Simulation summary

formula; case; method; remark; isotropic ⁶⁹Ga hyperfine coupling a [MHz]; axial ⁶⁹Ga hyperfine coupling b (A∥ = a + 2b) [MHz]
beta-Ga2O3; V(Ga)–Ti(Ga) center, charge 0, spin 1, on the Ga site with 4 O at a mean 1.84 Å and the Ga site with 4 O at a mean 1.84 Å, about C2h symmetry, nucleus: Ga with 4 O at 1.83 to 1.86 Å, 4.28 Å from the atom with the most spin, mean of 2 alike; hybrid DFT (HSE06); the isotropic part lacks core polarization; -2.01; 0.15
hexagonal GaN; B(Ga) defect, charge +1, spin 1/2, about C3v symmetry, nucleus: Ga with 4 N at 1.95 Å, 2.96 Å from the atom with the most spin; r²SCAN on HSE06 geometries; "the isotropic part lacks core polarization; in a test radical the isotropic part was over 25% off the all-electron value"; -6.85; 0.25